r2SCAN+rVV10 gives Ra2PBr [R-3m] an electron effective mass mn* (density of states) of 1.1 m₀, an effective density of states at the conduction band edge at room temperature of 3.1e+19 per cm³, an E_CB2 − E_CB1 of 1.94 eV, a mh* of 6.6 m₀, a valence-band density-of-states effective mass of 14 m₀ and a NV (300 K) of 1.3e+21 per cm³. DFT-r2SCAN predicts that Y4CuO7 [C2/m] has an electron effective mass mn* (density of states) of 9.5 m₀, an effective density of states at the conduction band edge at room temperature of 7.3e+20 per cm³, an energy difference from the first conduction band to the next with the same spin of 2.08 eV, a mh* of 0.95 m₀, a valence-band density-of-states effective mass of 5.3 m₀ and a NV (300 K) of 3.1e+20 per cm³. r2SCAN+rVV10 predicts that C6H7O3F [P1] has an electron effective mass mn* (density of states) of 3.2 m₀, an effective density of states at the conduction band edge at room temperature of 1.5e+20 per cm³, an E_CB2 − E_CB1 of 0.98 eV, a mh* of 10 m₀, a valence-band density-of-states effective mass of 12 m₀ and a NV (300 K) of 1.1e+21 per cm³. r2SCAN+rVV10 gives Tl2TbScTe4 [P2/m] an electron effective mass mn* (density of states) of 1.7 m₀, an effective density of states at the conduction band edge at room temperature of 5.7e+19 per cm³, an E_CB2 − E_CB1 of 0.11 eV, a mh* of 0.20 m₀, a valence-band density-of-states effective mass of 0.21 m₀ and a NV (300 K) of 2.4e+18 per cm³.